DFT results

r²SCAN gives interstitial F next to interstitial F in diamond cubic Si (Fd-3m) (in its lowest form at each charge) a lowest principal value of the elastic dipole (positive if it expands the crystal) (charge 0) of 1.1 eV, a middle principal value of the elastic dipole (positive if it expands the crystal) (charge 0) of 1.6 eV and a highest principal value of the elastic dipole (positive if it expands the crystal) (charge 0) of 24.1 eV. r2SCAN+rVV10 predicts that Zr substituting for Ti at the 180° domain wall on (110) in tetragonal PbTiO$_{3}$ (coherently strained on SrTiO$_{3}$, defect in the 0 charge state at (0.5, 0.5, 0.5) of the non-polar reference cell, areal defect density on the wall 1/91 Å⁻²) has a shortest bond of Zr (at its best place at the wall) of 2.03 Å, a Bader charge of Zr (at its best place at the wall) of 2.65 e, a shortest bond of Zr (in its preferred domain) of 1.96 Å and a Bader charge of Zr (in its preferred domain) of 2.63 e. r2SCAN+rVV10 predicts that a rutile cell of 8 TiO$_{2}$ formula units with substitution of 1 Ba for Ti and 2 F for O (lowest-energy ordering found, stress-free Imm2 structure) (remark: not checked against measurements; the rutile cell is partly reconstructed) has a share of O in the valence band edge of 0.95, a share of Ti in the conduction band edge of 0.94 and a share of O in the conduction band edge of 0.05. ωB97X-D3(BJ) gives an intermediate formed when HfF$_{4}$ undergoes gas-phase ligand exchange with AlH$_{3}$ to yield HfHF$_{3}$ and AlH$_{2}$F (singlet state, after bond formation but before bond cleavage) an entropy at 298 K and 1 bar relative to the separated reactants of -127.6 J/(mol K), a Hf-Al distance (additional bond between the two reactants) of 3.03 Å, a Hf-Al Mayer bond order (additional bond between the two reactants) of 0.18 and a total Hirshfeld charge on the first reactant's atoms of 0.00 e. HSE06-D3(BJ)//r2SCAN+rVV10 gives the reaction [C4H9S]* + HfCl4 → Cl* + [C4H9S]HfCl3 at a full inhibitor layer of butanethiol (bound by BuSH + OH* → C4H9S* + H2O; 5.2 per nm²), less one molecule per cell, on a-InGaZnO$_{4}$ (6.9 OH/nm²) (cell footprint 1.16 nm²) (remark: not checked against measurements; in the adsorbed product the ligand only bridges to the surface; one patch of a glass that a learned potential made; the slab has a lower form) a reaction energy (from the separated reactants to the adsorbed products) of -0.83 eV. LC-ωPBE-D3(BJ)/SMD//B3LYP-D4 with no outer waters gives the aqueous conversion of [Ag(NO3)(H2O)3] (distorted tetrahedral, singlet, ligand bound by 1 O) to [Ag(NO3)(H2O)2] (seesaw, singlet, ligand bound by 2 O) (balanced by liquid water; ligand, in any protonation state: nitrate) (remark: not checked against measurements) a standard Gibbs energy change at 25 °C of -12.0 kJ/mol. DD-RSH-CAM gives a molybdenum interstitial defect (Mo$_\text{i}$) in B-tantalum pentoxide (remark: a lower state may be missing; less sure for a partly filled d or f shell; an unsure finite-size correction; this method missed its lab check) a transition level above valence band (+6/+5) of 2.20 eV and a transition level below conduction band (+6/+5) of 3.45 eV. RPBE//rev-vdW-DF2 predicts that the reaction Rh(cod)(Cp)* → Rh(cyclo[CH2CH2CHCHCH2CHCHCH])(Cp)* + H* on Rh(111) precovered with 1.3 (Cp) per nm² (1.57 nm² cell, cod: 1,5-cyclooctadiene) (remark: the reactant is unbound in this method, so this means little) has an activation barrier from the adsorbed reactant of 0.78 eV. r²SCAN gives LuSn$_{2}$Zn (P4/nmm, tetragonal) (r²SCAN geometry) a mean Fermi velocity of 8.95 ×10⁵ m/s. r2SCAN with semicore states predicts that a Zn atom (bonded to 4 O at 1.92 to 2.15 Å) in amorphous 1:3:2 indium-gallium-zinc oxide (pristine, quenched model 1) (remark: such values missed their lab check; a learned potential made the glass) has a quadrupole coupling C_Q of ⁶⁷Zn of 21.9 MHz. r²SCAN predicts that rock salt ZnO with Mg on 4.17% of the cation sites (stress-free, one quasi-random Zn46Mg2O48 cell) (remark: the same calculation in r2SCAN+rVV10 missed its lab check) has an energy relative to the wurtzite phase of 188.6 meV per formula unit. scalar-relativistic CCSD(T) gives a pair of neutral Mg and Mn atoms in vacuum (zero of energy at infinitely separated atoms, lowest electronic state obtained) (remark: not checked against measurements) an interaction energy (1.1 Å apart) of 40.81 eV, an interaction energy (2.6 Å apart) of 0.534 eV, an interaction energy (2.8 Å apart) of 0.248 eV and an interaction energy (3 Å apart) of 0.096 eV. r2SCAN+rVV10 gives Cl2 adsorbed on 4H-SiC(0001), with one H on each top Si atom (coverage 1.02 per nm², intact) (remark: not checked against measurements) an adsorption energy (negative if bound) of -0.17 eV. r2SCAN + T-matrix and Boltzmann transport gives substitutional copper on the germanium site (Cu$_\text{Ge}$) in zinc-blende GeSi (ordered approximant, net defect charge -1 e, 1×10²⁶ defects/m³, e-ph scattering omitted) (remark: this method missed its lab check on dopants that give free carriers; rough, as its electronic state depends on the k-points; the real, disordered material conducts heat much less well; sensitive to a small gap between the defect's levels) a mean phonon-defect scattering rate from the force-constant change alone (0.5 THz) of 0.27 ns⁻¹, a mean phonon-defect scattering rate from the force-constant change alone (1 THz) of 7.3 ns⁻¹, a mean phonon-defect scattering rate from the force-constant change alone (1.5 THz) of 120 ns⁻¹, a mean phonon-defect scattering rate from the force-constant change alone (2 THz) of 220 ns⁻¹, a mean phonon-defect scattering rate from the force-constant change alone (3 THz) of 84 ns⁻¹ and a mean phonon-defect scattering rate from the force-constant change alone (4 THz) of 68 ns⁻¹. PBEsol ΔSCF on HSE06 geometries gives a Si atom (bonded to 3 O at 1.61 to 1.64 Å and 1 Si at 2.41 Å; 1.2 Å from the defect's centre; 3.3 Å into the amorphous SiO2 from the interface) at an O vacancy (charge 0; 2.7 Å into the amorphous SiO2 from the interface) in a stack of Si$_{0.75}$Ge$_{0.25}$(001)/SiO$_{2}$ heterostructure with the Si$_{0.75}$Ge$_{0.25}$ epitaxially strained to Si (remark: atoms' shifts narrowly missed their lab check; one small model of the interface; the alloy is an ordered stand-in; the frozen core made Si's shifts 12% too large in test molecules; includes this model's interface dipole) a core-level Si 2p binding-energy shift (relative to the mean line inside the Si0.75Ge0.25 without the defect) of 2.89 eV, an initial-state part of the Si 2p shift (relative to the mean line inside the Si0.75Ge0.25 without the defect) of 1.14 eV and a final-state (screening) part of the Si 2p shift (relative to the mean line inside the Si0.75Ge0.25 without the defect) of 1.75 eV. ωB97M-V//ωB97X-D3(BJ) gives the process (SiF$_{3}$)$_{2}$O(g) + e⁻ → SiF$_{3}$OSiF$_{2}$⁺(g, rearranged) + F(g) + 2e⁻ (parent molecule: hexafluorodisiloxane) (remark: not checked against measurements) a thermochemical threshold energy at 0 K of 15.23 eV. r2SCAN-D4//PBE0-D3(BJ) gives the gas-phase reaction NbMe5 + H2O → NbMe4(OH) + CH4 (remark: not checked against measurements; the barrier from the reactants' complex may be much higher) an activation enthalpy at 298 K (one step, from separated reactants) of 3.2 kJ/mol. r2SCAN+rVV10//rev-vdW-DF2 predicts that the elementary step CH$_{3}$CH(CH$_{3}$)CH$_{3}$* → CH$_{3}$CH(CH$_{2}$)CH$_{3}$* + H* at the Al/Ni-terminated (110) surface of NiAl (remark: not checked against measurements) has a reaction energy (each species adsorbed separately) of 0.57 eV. r2SCAN+rVV10//PBE0-D3(BJ) gives the gas-phase reaction CH3CHNH → CH2CHNH + H (remark: not checked against measurements) a reaction enthalpy at 298 K of 359.1 kJ/mol. optB88-vdW//r2SCAN+rVV10 gives the reaction [C2H3O2]* + HfCp2Me2 → Me* + [C2H3O2]Hf(C5H5)2Me* (HfCp2Me2 = bis(cyclopentadienyl)dimethylhafnium) at a full inhibitor layer of acetic acid (bound by AcOH + OH* → C2H3O2* + H2O; 6.7 per nm²) on a-HfO$_{2}$ (6.7 OH/nm²) (cell footprint 1.19 nm²) (remark: not checked against measurements; from a constrained structure, not a true saddle; one patch of a glass that a learned potential made) a transition-state energy (relative to the separated reactants) of 0.81 eV and an activation barrier (from the adsorbed state) of 1.82 eV. TASK on r2SCAN geometries gives GaAs (F-43m) with N on 1.56% of the As sites (3.4×10²⁰ cm⁻³) (periodic array of neutral dopants, at the undoped r2SCAN lattice, no spin-orbit coupling) (remark: not checked against measurements; the conduction band edge is ill-defined) a shift on doping of the lowest level into which the conduction band edge splits of -0.535 eV, a spectral weight of the lowest level into which the conduction band edge splits of 42 %, a shift on doping of the second-lowest level into which the conduction band edge splits of 0.188 eV and a spectral weight of the second-lowest level into which the conduction band edge splits of 49 %. r2SCAN+rVV10 gives the band of the scissor of NH2 bonded to Si (2 modes per cell) at the reacting site before the step N-H* + SiMe3Cl → N-SiMe3* + HCl on β-Si$_{3}$N$_{4}$(0001) with 6.0 NH$_{2}$/nm² and 6.0 NH/nm² (cell covering 1.5 square nanometres) (remark: such values missed their lab check in r2SCAN+rVV10) a harmonic wavenumber of the band's lowest mode of 1524 cm-1 and a harmonic wavenumber of the band's highest mode of 1529 cm-1. scalar-relativistic r2SCAN predicts that a pair of neutral Li and Xe atoms in vacuum (lowest-lying state found, taken as positive with the positive pole at Xe) has a dipole moment (1.4 Å apart) of 3.84 D, a dipole moment (1.5 Å apart) of 4.02 D, a dipole moment (1.6 Å apart) of 4.18 D, a dipole moment (1.8 Å apart) of 4.43 D, a dipole moment (2 Å apart) of 4.54 D and a dipole moment (2.2 Å apart) of 4.47 D. rev-vdW-DF2//r2SCAN+rVV10 predicts that Sn(NMe2)4 adsorbed on bare anatase TiO2(101) (molecularly adsorbed at 0.52 per nm²) (remark: not checked against measurements) has an adsorption energy (negative if bound) of -2.09 eV.